Relaxed structures from a DFT study of these cases:
- B on C's site with added H near the interface of SiO2 on the polar faces of 4H-SiC
- B on C's site near the interface of SiO2 on the polar faces of 4H-SiC

They can include metastable forms and reference structures, such as a clean host or a free molecule. Learned potentials proposed many of the starting structures, and made any amorphous part.

A periodic cell (BC90H8O63Si120, charge +1, net moment 2 μB), relaxed in r2SCAN:
282
Lattice="11.0972 0 0 -0.4268 11.089 0 -0.8096 0.6209 25.9901" pbc="T T T"
C 4.059 4.633 0.489
C 4.926 1.632 0.627
C 3.168 7.62 0.609
C 10.844 0.106 0.743
C 7.957 1.036 0.717
C 1.881 2.379 0.74
C 0.968 5.297 0.712
C 6.158 6.857 0.681
C 8.274 9.02 0.684
C 2.312 10.555 0.735
C 10.009 3.046 0.771
C 7.03 3.886 0.76
C 9.18 6.061 0.801
C 0.177 8.283 0.782
C 5.299 9.811 0.761
Si 2.751 5.85 1.149
Si 3.622 2.897 1.209
Si 7.03 10.315 1.242
Si 6.59 2.172 1.322
Si 5.735 5.126 1.274
Si 7.85 7.316 1.334
Si 4.876 8.078 1.306
Si 1.889 8.813 1.314
Si 4.028 11.038 1.333
Si 1.452 0.656 1.351
Si 0.601 3.575 1.364
Si 8.734 4.311 1.374
Si -0.229 6.581 1.418
Si 9.978 9.494 1.356
Si 9.628 1.359 1.476
C 3.616 2.899 3.141
C 2.747 5.84 3.113
C 1.459 0.664 3.235
C 6.591 2.15 3.214
C 0.615 3.606 3.25
C 5.726 5.107 3.182
C 7.873 7.314 3.222
C 4.879 8.063 3.193
C 1.896 8.799 3.205
C 9.996 9.516 3.244
C 7.033 10.304 3.169
C 4.029 11.031 3.217
C 9.596 1.384 3.317
C 8.732 4.352 3.252
C -0.225 6.567 3.276
Si 6.172 0.425 3.824
Si 3.173 1.181 3.817
Si 5.305 3.383 3.823
Si 2.337 4.123 3.804
Si 7.435 5.59 3.84
Si 4.446 6.336 3.805
Si 1.493 7.068 3.832
Si 6.588 8.567 3.816
Si 3.6 9.292 3.823
Si 0.205 1.892 3.902
Si 8.293 2.628 3.874
Si 10.441 4.84 3.877
Si 9.578 7.8 3.873
Si 0.615 10.023 3.856
Si 8.722 10.747 3.88
C 6.182 0.415 5.716
C 3.167 1.181 5.714
C 5.31 3.376 5.734
C 2.342 4.123 5.727
C 7.44 5.593 5.739
C 4.454 6.338 5.72
C 1.49 7.07 5.738
C 6.589 8.562 5.726
C 3.6 9.277 5.709
C 0.195 1.896 5.784
C 8.291 2.628 5.764
C 10.44 4.846 5.763
C 9.583 7.804 5.762
C 0.62 10.028 5.761
C 8.723 10.751 5.769
Si 4.023 11.009 6.302
Si 1.48 0.667 6.383
Si 9.574 1.393 6.377
Si 6.577 2.129 6.367
Si 3.612 2.886 6.373
Si 0.638 3.626 6.374
Si 8.725 4.357 6.365
Si 5.73 5.107 6.352
Si 2.763 5.843 6.373
Si -0.218 6.575 6.362
Si 7.865 7.324 6.354
Si 4.885 8.065 6.355
Si 1.908 8.796 6.368
Si 10.01 9.528 6.387
Si 7.012 10.273 6.382
C 8.73 4.36 8.248
C 5.725 5.109 8.244
C -0.212 6.585 8.245
C 7.865 7.333 8.238
B 4.064 11.025 8.244
C 1.463 0.688 8.285
C 9.572 1.398 8.257
C 6.582 2.126 8.263
C 3.602 2.901 8.286
C 0.64 3.635 8.259
C 2.756 5.849 8.279
C 4.891 8.051 8.263
C 1.911 8.798 8.272
C 10.019 9.539 8.28
C 7.038 10.279 8.285
Si 7 3.866 8.85
Si 9.167 6.113 8.834
Si 7.876 0.918 8.932
Si 1.904 2.414 8.937
Si 10.039 3.111 8.858
Si 4.033 4.624 8.93
Si 1.053 5.35 8.917
Si 6.177 6.821 8.9
Si 3.195 7.569 8.929
Si 0.193 8.297 8.909
Si 8.314 9.037 8.914
Si -0.679 11.27 8.917
Si 4.886 1.719 9.016
Si 5.367 9.74 8.972
Si 2.257 10.522 8.956
C 10.052 3.1 10.721
C 6.987 3.852 10.7
C 9.164 6.124 10.684
C 7.879 0.926 10.842
C 1.909 2.418 10.843
C 4.038 4.617 10.836
C 1.053 5.349 10.828
C 6.17 6.831 10.796
C 3.197 7.574 10.834
C 0.197 8.3 10.798
C 8.303 9.048 10.807
C 2.318 10.53 10.826
C -0.667 11.281 10.808
C 4.885 1.677 10.914
C 5.328 9.774 10.861
Si 8.735 4.36 11.123
Si 1.467 0.693 11.437
Si 5.771 5.095 11.413
Si -0.256 6.565 11.416
Si 7.885 7.303 11.41
Si 1.898 8.796 11.445
Si 10.019 9.55 11.418
Si 9.589 1.435 11.476
Si 6.617 2.174 11.49
Si 3.594 2.917 11.539
Si 0.602 3.631 11.476
Si 2.762 5.85 11.476
Si 4.905 8.056 11.498
Si 7.033 10.284 11.475
Si 4.028 11.003 11.504
C 8.739 4.343 12.847
C 1.478 0.685 13.286
C 5.817 5.084 13.291
C -0.284 6.541 13.315
C 7.903 7.276 13.304
C 1.88 8.802 13.314
C 10.02 9.565 13.284
C 6.626 2.182 13.414
C 0.565 3.634 13.426
C 2.783 5.865 13.379
C 4.921 8.056 13.431
C 7.027 10.285 13.355
C 4.022 10.984 13.417
C 9.588 1.459 13.451
C 3.581 2.93 13.49
Si 7.638 5.444 13.825
Si 8.36 2.887 13.914
Si 10.196 4.801 13.876
Si 1.42 7.078 13.922
Si 9.598 7.822 13.874
Si 0.619 10.052 13.912
Si 6.172 0.431 13.995
Si 3.165 1.153 13.99
Si 0.228 1.883 14.02
Si 5.35 3.419 13.995
Si 4.554 6.301 13.953
Si 6.666 8.53 13.994
Si 8.735 10.784 13.961
Si 2.243 4.204 14.072
Si 3.557 9.218 14.061
C 8.724 4.417 15.174
H 1.255 7.155 15.368
O 9.541 7.955 15.502
O 6.046 0.429 15.604
O 2.961 1.027 15.617
O 5.514 3.631 15.622
O 4.792 6.165 15.578
O 6.993 8.569 15.622
O 0.67 10.222 15.554
O 8.741 10.526 15.589
O 0.438 1.672 15.675
O 1.98 4.491 15.681
O 3.322 8.944 15.671
Si 8.491 9.016 16.164
Si 1.534 0.552 16.252
H 8.705 4.459 16.259
Si 5.182 4.917 16.555
H 10.409 1.779 17.127
Si 2.389 5.136 17.126
O 2.436 6.752 17.112
Si 3.077 8.247 17.138
Si 6.22 0.747 17.169
O 7.449 1.784 17.313
O 3.869 4.567 17.428
O 6.27 5.287 17.682
O 8.757 8.966 17.728
O 4.884 1.456 17.765
O 4.545 8.175 17.795
O 1.224 11.512 17.848
O 6.082 10.403 17.882
O 10.01 1.528 17.971
O 2.09 9.113 18.082
O 1.487 4.577 18.344
Si 8.599 2.157 18.392
O 8.717 3.779 18.516
O 8.947 6.484 18.704
Si 5.576 9.064 18.653
Si 8.388 7.987 18.961
Si 1.472 10.328 18.961
O 6.776 8.064 19.062
Si 4.553 2.215 19.166
O 2.99 2.599 19.288
Si 5.884 5.04 19.282
O 5.487 3.483 19.43
Si 8.704 5.078 19.489
O 0.051 10.016 19.65
Si 1.877 3.696 19.668
O 8.14 1.456 19.778
H 4.832 5.934 19.756
O 4.836 9.55 19.988
O 0.526 2.985 20.21
O 7.234 5.229 20.154
O 2.492 10.669 20.192
O 4.962 1.159 20.311
O 9.042 8.585 20.297
O 9.811 4.871 20.64
Si 4.048 10.761 20.686
Si 10.084 9.699 20.824
O 2.43 4.652 20.884
Si 8.658 1.172 21.278
Si -0.52 3.602 21.299
O 9.246 10.995 21.31
O 9.507 2.483 21.728
O 1.044 6.706 21.745
O -0.23 9.041 22.081
O 7.344 0.93 22.213
Si 1.642 5.256 22.173
O 4.514 10.657 22.235
O 0.403 4.225 22.502
Si 0.188 7.644 22.749
Si 5.619 11.52 23.067
O 9.958 6.803 23.193
O 2.524 5.527 23.505
O 5.22 1.571 23.829
O 1.134 7.914 24.044
O 8.826 4.462 24.089
O 4.094 3.7 24.205
O 2.614 1.581 24.348
O 9.766 2.032 24.305
O 5.083 5.983 24.297
O 3.935 8.175 24.254
O 6.679 8.241 24.26
O 2.388 10.112 24.317
O 8.706 10.37 24.316
O 6.157 10.652 24.309
O -0.005 11.232 24.314
Si 9.586 5.878 24.456
Si 3.676 5.179 24.589
Si 4.066 2.205 24.73
Si 2.44 8.556 24.746
Si 5.323 7.508 24.799
Si 7.315 9.664 24.818
Si 1.495 11.314 24.879
Si 9.628 11.622 24.865
Si 8.796 3.121 25.029
O 7.444 2.138 25.312
O -0.099 5.66 25.275
O 8.546 6.763 25.345
H 0.988 3.014 25.634
H 6.255 4.501 25.655
H -0.659 8.853 25.677
H 4.458 10.441 25.659

A periodic cell (BC90H8O63Si120, charge -1), relaxed in r2SCAN:
282
Lattice="11.0972 0 0 -0.4268 11.089 0 -0.8096 0.6209 25.9901" pbc="T T T"
C 4.062 4.635 0.495
C 4.932 1.633 0.634
C 3.171 7.623 0.618
C 7.96 1.039 0.724
C 1.885 2.381 0.747
C 0.972 5.299 0.721
C 6.16 6.86 0.688
C 8.277 9.023 0.69
C 2.317 10.558 0.744
C 10.848 0.108 0.75
C 10.014 3.05 0.775
C 7.034 3.89 0.764
C 9.183 6.064 0.807
C 0.181 8.286 0.789
C 5.304 9.814 0.769
Si 3.625 2.898 1.227
Si 2.754 5.852 1.167
Si 6.597 2.175 1.338
Si 5.74 5.128 1.29
Si 7.854 7.319 1.348
Si 4.88 8.083 1.325
Si 1.893 8.816 1.333
Si 7.034 10.317 1.262
Si 1.458 0.659 1.369
Si 0.606 3.576 1.379
Si 8.737 4.316 1.385
Si -0.225 6.583 1.43
Si 9.983 9.496 1.371
Si 4.034 11.04 1.354
Si 9.632 1.362 1.488
C 3.62 2.9 3.146
C 2.751 5.843 3.117
C 1.464 0.666 3.243
C 6.595 2.153 3.218
C 5.729 5.109 3.186
C 7.876 7.317 3.227
C 4.881 8.068 3.201
C 1.902 8.803 3.215
C 10.001 9.519 3.249
C 7.037 10.308 3.175
C 4.034 11.035 3.225
C 9.601 1.386 3.32
C 0.619 3.607 3.253
C 8.736 4.355 3.254
C -0.222 6.57 3.28
Si 6.176 0.429 3.848
Si 3.18 1.181 3.844
Si 5.309 3.383 3.838
Si 2.341 4.125 3.818
Si 4.45 6.34 3.821
Si 1.497 7.072 3.848
Si 6.591 8.57 3.834
Si 0.21 1.893 3.917
Si 8.297 2.63 3.886
Si 10.445 4.842 3.889
Si 7.438 5.592 3.852
Si 9.582 7.803 3.886
Si 3.606 9.3 3.853
Si 0.621 10.025 3.876
Si 8.726 10.749 3.895
C 6.185 0.419 5.72
C 3.174 1.183 5.726
C 5.312 3.377 5.737
C 2.342 4.127 5.727
C 7.442 5.595 5.742
C 4.455 6.339 5.722
C 1.491 7.073 5.741
C 6.59 8.564 5.731
C 3.605 9.289 5.727
C 0.198 1.897 5.788
C 8.297 2.633 5.763
C 10.442 4.849 5.764
C 9.585 7.807 5.766
C 0.624 10.03 5.768
C 8.727 10.753 5.773
Si 1.487 0.671 6.406
Si 9.577 1.395 6.387
Si 6.584 2.13 6.38
Si 3.61 2.887 6.388
Si 0.64 3.627 6.381
Si 8.728 4.36 6.374
Si 5.729 5.106 6.362
Si 2.762 5.846 6.382
Si -0.216 6.578 6.372
Si 7.864 7.328 6.365
Si 4.881 8.069 6.374
Si 1.914 8.8 6.392
Si 10.015 9.533 6.4
Si 7.012 10.281 6.398
Si 4.037 11.026 6.37
C 5.731 5.105 8.245
C -0.218 6.577 8.248
C 7.866 7.33 8.241
C 1.448 0.678 8.294
C 9.566 1.395 8.26
C 6.598 2.148 8.261
C 3.605 2.918 8.286
C 0.642 3.63 8.26
C 8.736 4.364 8.251
C 2.757 5.853 8.28
C 4.898 8.036 8.268
C 1.887 8.781 8.281
C 10.019 9.532 8.284
C 7.044 10.27 8.289
B 4.035 11.023 8.288
Si 7 3.859 8.84
Si 9.164 6.113 8.83
Si 7.863 0.916 8.915
Si 4.884 1.675 8.948
Si 1.913 2.399 8.923
Si 10.038 3.107 8.851
Si 4.029 4.619 8.916
Si 1.053 5.349 8.91
Si 6.165 6.822 8.889
Si 3.19 7.578 8.916
Si 0.199 8.295 8.902
Si 8.307 9.046 8.904
Si 5.324 9.77 8.93
Si 2.311 10.521 8.925
Si -0.673 11.272 8.908
C 10.05 3.097 10.717
C 6.987 3.852 10.696
C 9.162 6.119 10.683
C 7.873 0.923 10.835
C 1.908 2.409 10.838
C 4.036 4.617 10.831
C 1.051 5.345 10.825
C 6.168 6.827 10.793
C 3.193 7.574 10.831
C 0.192 8.294 10.799
C 8.299 9.045 10.806
C 2.305 10.521 10.833
C -0.674 11.276 10.807
C 4.882 1.672 10.899
C 5.323 9.772 10.855
Si 8.732 4.356 11.113
Si 1.468 0.674 11.422
Si 5.771 5.093 11.397
Si -0.258 6.563 11.404
Si 7.881 7.301 11.395
Si 1.893 8.803 11.432
Si 10.014 9.544 11.404
Si 9.582 1.426 11.456
Si 6.602 2.168 11.462
Si 3.603 2.906 11.509
Si 0.605 3.622 11.459
Si 2.765 5.85 11.459
Si 4.905 8.062 11.474
Si 7.02 10.276 11.452
Si 4.02 11 11.466
C 8.738 4.34 12.839
C 1.472 0.682 13.285
C 5.814 5.081 13.286
C -0.286 6.535 13.312
C 7.9 7.273 13.299
C 1.875 8.794 13.314
C 10.016 9.561 13.28
C 7.024 10.282 13.348
C 9.583 1.456 13.445
C 6.623 2.179 13.404
C 0.564 3.629 13.422
C 2.781 5.86 13.373
C 4.918 8.052 13.426
C 4.018 10.982 13.41
C 3.579 2.925 13.481
Si 7.635 5.44 13.812
Si 8.355 2.881 13.897
Si 10.195 4.796 13.864
Si 4.551 6.299 13.936
Si 1.419 7.072 13.912
Si 9.596 7.817 13.86
Si 0.617 10.047 13.9
Si 8.729 10.781 13.944
Si 6.166 0.428 13.971
Si 3.163 1.148 13.971
Si 0.223 1.878 14.006
Si 5.346 3.412 13.975
Si 6.66 8.529 13.978
Si 3.556 9.22 14.04
Si 2.246 4.196 14.052
C 8.721 4.411 15.164
H 1.254 7.137 15.36
O 9.539 7.95 15.497
O 6.052 0.43 15.594
O 2.958 1.031 15.61
O 5.508 3.621 15.614
O 4.78 6.161 15.573
O 6.989 8.567 15.617
O 0.669 10.215 15.553
O 8.738 10.526 15.582
O 0.425 1.666 15.675
O 1.992 4.482 15.676
O 3.327 8.948 15.667
Si 8.488 9.014 16.142
Si 1.531 0.551 16.231
H 8.702 4.454 16.25
Si 5.181 4.911 16.533
Si 6.214 0.751 17.149
H 10.396 1.745 17.094
Si 2.398 5.133 17.108
O 2.442 6.75 17.119
Si 3.078 8.247 17.119
O 7.439 1.79 17.322
O 3.877 4.568 17.432
O 6.271 5.282 17.667
O 8.754 8.967 17.714
O 4.878 1.459 17.756
O 4.541 8.177 17.797
O 1.225 11.51 17.837
O 6.074 10.414 17.883
O 10.009 1.535 17.958
O 2.093 9.106 18.08
O 1.495 4.582 18.337
Si 8.599 2.157 18.384
O 8.717 3.778 18.525
Si 5.574 9.07 18.643
O 8.945 6.487 18.705
Si 8.388 7.994 18.944
Si 1.477 10.33 18.944
O 6.776 8.072 19.058
Si 4.552 2.217 19.154
O 2.988 2.6 19.293
Si 5.877 5.042 19.26
O 5.484 3.486 19.429
Si 8.696 5.082 19.488
Si 1.878 3.705 19.659
H 4.828 5.937 19.738
O 0.061 10.02 19.651
O 8.151 1.456 19.777
O 4.844 9.552 19.989
O 7.223 5.235 20.144
O 0.522 3 20.202
O 2.499 10.674 20.179
O 4.966 1.164 20.3
O 9.046 8.59 20.282
O 9.797 4.876 20.647
Si 4.053 10.766 20.679
Si 10.089 9.697 20.819
O 2.431 4.655 20.883
Si 8.662 1.171 21.277
Si -0.522 3.609 21.297
O 9.251 10.993 21.308
O 9.514 2.482 21.726
O 1.047 6.705 21.749
O -0.231 9.033 22.076
O 7.345 0.934 22.208
Si 1.648 5.256 22.178
O 4.517 10.667 22.229
O 0.406 4.226 22.498
Si 0.192 7.643 22.758
Si 5.62 11.526 23.07
O 9.962 6.801 23.198
O 2.53 5.521 23.507
O 5.219 1.577 23.826
O 1.143 7.918 24.043
O 8.838 4.46 24.089
O 4.097 3.702 24.21
O 9.769 2.033 24.308
O 5.08 5.99 24.298
O 3.936 8.181 24.26
O 6.675 8.249 24.265
O 2.385 10.114 24.322
O 8.707 10.377 24.319
O 6.162 10.654 24.303
O -0.001 11.237 24.32
O 2.622 1.58 24.352
Si 9.589 5.878 24.469
Si 3.678 5.179 24.606
Si 4.07 2.208 24.747
Si 5.322 7.512 24.815
Si 2.443 8.561 24.764
Si 7.318 9.669 24.831
Si 1.498 11.317 24.896
Si 9.633 11.626 24.881
Si 8.801 3.122 25.041
O 7.449 2.141 25.313
O -0.093 5.67 25.277
O 8.541 6.761 25.345
H 0.992 3.015 25.642
H 6.259 4.503 25.66
H -0.653 8.859 25.684
H 4.461 10.445 25.667

A periodic cell (BC90H8O63Si120, net moment 1 μB), relaxed in r2SCAN:
282
Lattice="11.0972 0 0 -0.4268 11.089 0 -0.8096 0.6209 25.9901" pbc="T T T"
C 4.064 4.636 0.491
C 4.933 1.634 0.63
C 3.172 7.623 0.613
C 10.85 0.108 0.747
C 7.962 1.039 0.72
C 1.887 2.381 0.743
C 0.973 5.3 0.717
C 6.162 6.861 0.684
C 8.279 9.023 0.686
C 2.318 10.558 0.739
C 10.015 3.049 0.773
C 7.036 3.891 0.761
C 9.185 6.064 0.804
C 0.182 8.286 0.786
C 5.305 9.813 0.765
Si 3.628 2.899 1.216
Si 2.756 5.852 1.158
Si 6.598 2.176 1.328
Si 5.741 5.129 1.281
Si 7.856 7.319 1.34
Si 4.881 8.082 1.315
Si 1.894 8.816 1.324
Si 7.036 10.318 1.252
Si 4.035 11.041 1.342
Si 1.458 0.658 1.359
Si 0.608 3.577 1.371
Si 8.739 4.316 1.379
Si -0.224 6.583 1.424
Si 9.984 9.496 1.363
Si 9.634 1.362 1.481
C 3.623 2.902 3.142
C 2.752 5.842 3.115
C 1.466 0.665 3.238
C 6.598 2.155 3.214
C 5.731 5.111 3.184
C 7.877 7.318 3.225
C 4.882 8.068 3.198
C 1.902 8.802 3.211
C 10.001 9.519 3.248
C 7.038 10.308 3.171
C 4.036 11.035 3.22
C 9.603 1.386 3.318
C 0.621 3.607 3.251
C 8.738 4.355 3.252
C -0.221 6.57 3.278
Si 6.179 0.432 3.833
Si 3.181 1.183 3.827
Si 5.312 3.385 3.828
Si 2.343 4.125 3.81
Si 7.44 5.593 3.845
Si 4.451 6.34 3.813
Si 1.498 7.071 3.84
Si 6.592 8.571 3.824
Si 3.605 9.299 3.839
Si 0.212 1.893 3.909
Si 8.3 2.631 3.878
Si 10.448 4.841 3.882
Si 9.583 7.803 3.879
Si 0.621 10.024 3.866
Si 8.727 10.749 3.887
C 6.187 0.424 5.714
C 3.173 1.186 5.717
C 5.317 3.38 5.734
C 2.347 4.125 5.726
C 7.445 5.596 5.741
C 4.457 6.342 5.722
C 1.493 7.071 5.739
C 6.59 8.566 5.729
C 3.603 9.289 5.721
C 0.203 1.894 5.787
C 8.302 2.633 5.762
C 10.447 4.846 5.763
C 9.586 7.806 5.765
C 0.624 10.027 5.766
C 8.725 10.753 5.772
Si 4.038 11.028 6.329
Si 1.49 0.666 6.394
Si 9.581 1.394 6.381
Si 6.59 2.137 6.371
Si 3.618 2.888 6.379
Si 0.645 3.625 6.377
Si 8.732 4.361 6.369
Si 5.732 5.11 6.356
Si 2.764 5.844 6.376
Si -0.215 6.575 6.367
Si 7.865 7.329 6.358
Si 4.881 8.072 6.36
Si 1.91 8.796 6.382
Si 10.012 9.531 6.393
Si 7.009 10.282 6.384
C 8.742 4.367 8.249
C 5.731 5.115 8.245
C -0.218 6.574 8.247
C 7.86 7.337 8.24
C 1.474 0.672 8.289
C 9.58 1.395 8.258
C 6.614 2.16 8.259
C 3.615 2.905 8.283
C 0.651 3.624 8.259
C 2.758 5.843 8.279
C 4.881 8.057 8.266
C 1.879 8.768 8.28
C 10.01 9.535 8.283
C 7.015 10.289 8.286
B 4.016 11.055 8.261
Si 7.012 3.873 8.844
Si 9.165 6.114 8.833
Si 7.877 0.928 8.924
Si 1.923 2.395 8.93
Si 10.046 3.109 8.855
Si 4.037 4.617 8.923
Si 1.054 5.343 8.914
Si 6.168 6.828 8.897
Si 3.181 7.562 8.925
Si 0.187 8.284 8.908
Si 8.3 9.045 8.912
Si 2.301 10.474 8.948
Si -0.666 11.265 8.915
Si 4.925 1.695 8.97
Si 5.334 9.748 8.97
C 10.053 3.098 10.72
C 6.99 3.856 10.699
C 9.161 6.123 10.685
C 7.878 0.928 10.838
C 1.913 2.408 10.841
C 4.039 4.616 10.834
C 1.052 5.344 10.828
C 6.165 6.833 10.795
C 3.19 7.57 10.835
C 0.19 8.294 10.802
C 8.296 9.049 10.807
C 2.31 10.514 10.837
C -0.669 11.277 10.808
C 4.892 1.673 10.904
C 5.319 9.775 10.858
Si 8.735 4.358 11.119
Si 1.47 0.677 11.43
Si 5.772 5.095 11.405
Si -0.259 6.561 11.412
Si 7.881 7.303 11.404
Si 1.89 8.796 11.446
Si 10.015 9.546 11.412
Si 9.588 1.431 11.466
Si 6.611 2.175 11.477
Si 3.604 2.909 11.521
Si 0.607 3.622 11.468
Si 2.763 5.846 11.47
Si 4.898 8.056 11.489
Si 7.026 10.286 11.464
Si 4.017 11.008 11.488
C 8.741 4.341 12.844
C 1.475 0.681 13.287
C 5.816 5.083 13.289
C -0.286 6.536 13.316
C 7.9 7.275 13.302
C 1.875 8.793 13.32
C 10.016 9.562 13.283
C 7.023 10.284 13.35
C 9.587 1.456 13.448
C 6.626 2.181 13.411
C 0.566 3.629 13.425
C 2.782 5.86 13.378
C 4.917 8.055 13.429
C 4.019 10.983 13.415
C 3.583 2.926 13.484
Si 7.638 5.441 13.819
Si 8.359 2.883 13.907
Si 10.197 4.796 13.871
Si 4.552 6.299 13.946
Si 1.419 7.071 13.921
Si 9.596 7.819 13.868
Si 0.617 10.048 13.909
Si 6.168 0.431 13.984
Si 3.164 1.15 13.982
Si 0.227 1.878 14.013
Si 5.349 3.415 13.986
Si 6.662 8.53 13.985
Si 8.731 10.783 13.952
Si 2.247 4.197 14.063
Si 3.554 9.219 14.053
C 8.723 4.413 15.17
H 1.254 7.137 15.368
O 9.538 7.952 15.5
O 6.049 0.428 15.6
O 2.959 1.029 15.614
O 5.512 3.627 15.618
O 4.787 6.164 15.576
O 6.989 8.569 15.619
O 0.668 10.218 15.556
O 8.736 10.526 15.585
O 0.431 1.668 15.676
O 1.99 4.483 15.68
O 3.325 8.946 15.671
Si 1.532 0.551 16.243
Si 8.487 9.015 16.153
H 8.704 4.456 16.256
Si 5.183 4.915 16.545
H 10.401 1.759 17.106
Si 2.395 5.133 17.118
O 2.439 6.75 17.116
Si 3.079 8.245 17.13
Si 6.218 0.747 17.16
O 7.444 1.786 17.319
O 3.876 4.569 17.432
O 6.272 5.286 17.675
O 8.753 8.966 17.721
O 4.881 1.455 17.761
O 4.544 8.174 17.797
O 1.226 11.511 17.844
O 6.079 10.407 17.883
O 10.011 1.532 17.962
O 2.094 9.109 18.083
O 1.493 4.578 18.341
Si 8.6 2.157 18.388
O 8.717 3.779 18.521
Si 5.575 9.066 18.649
O 8.948 6.486 18.706
Si 8.388 7.99 18.954
Si 1.477 10.329 18.954
O 6.776 8.067 19.062
Si 4.555 2.215 19.16
O 2.992 2.6 19.291
Si 5.883 5.04 19.271
O 5.49 3.483 19.426
Si 8.702 5.08 19.489
O 0.057 10.016 19.649
Si 1.88 3.7 19.664
H 4.832 5.933 19.748
O 8.15 1.455 19.778
O 4.839 9.55 19.989
O 7.231 5.232 20.15
O 0.526 2.992 20.207
O 2.497 10.672 20.187
O 4.966 1.161 20.306
O 9.044 8.59 20.29
O 9.806 4.873 20.643
Si 4.052 10.763 20.684
Si 10.089 9.699 20.822
O 2.433 4.654 20.883
Si 8.663 1.171 21.278
Si -0.518 3.605 21.299
O 9.253 10.996 21.31
O 9.513 2.483 21.728
O 1.048 6.705 21.746
O -0.228 9.037 22.078
O 7.348 0.931 22.21
Si 1.648 5.256 22.175
O 4.519 10.662 22.233
O 0.407 4.226 22.5
Si 0.193 7.644 22.753
Si 5.622 11.524 23.069
O 9.963 6.802 23.195
O 2.531 5.526 23.505
O 5.223 1.577 23.824
O 1.142 7.916 24.043
O 8.835 4.462 24.089
O 4.099 3.703 24.207
O 2.621 1.581 24.349
O 9.772 2.035 24.307
O 5.085 5.988 24.297
O 3.939 8.179 24.257
O 6.68 8.247 24.261
O 2.389 10.114 24.319
O 8.709 10.376 24.317
O 6.162 10.655 24.307
O 0 11.236 24.317
Si 9.59 5.88 24.463
Si 3.681 5.181 24.597
Si 4.072 2.208 24.737
Si 5.326 7.512 24.806
Si 2.444 8.559 24.755
Si 7.319 9.669 24.824
Si 1.5 11.317 24.887
Si 9.634 11.626 24.873
Si 8.802 3.123 25.034
O 7.45 2.141 25.312
O -0.093 5.667 25.276
O 8.546 6.764 25.345
H 0.994 3.016 25.638
H 6.261 4.506 25.656
H -0.653 8.858 25.681
H 4.463 10.444 25.662
